the reaction HCO* → CH* + O* on Si-terminated hexagonal MoSi2(10-11) | r2SCAN+rVV10//rev-vdW-DF2 (remark: the same calculation in rev-vdW-DF2 missed its lab check) | E_a from the adsorbed reactant 0.44 eV
decomposition of chemisorbed or physisorbed CH2NH to surface-bound CHNH and H on Al/Co-terminated CoAl(110) | rev-vdW-DF2 (remark: this method missed its lab check) | E_a from the adsorbed reactant 0.07 eV | TS energy vs. gas-phase reactant -1.94 eV
reaction SiBr2I* → SiBr2* + I* on Si-terminated ZrSi2(021) (axes c < a < b) | optB88-vdW//rev-vdW-DF2 (remark: the same calculation in rev-vdW-DF2 missed its lab check) | E_a from the adsorbed reactant 0.00 eV
CHCHCHCCH(a) → CHCHCHC(a) + CH(a), CoSi(100), Co/Si termination | rev-vdW-DF2 (remark: this method missed its lab check) | E_a from the adsorbed reactant 1.29 eV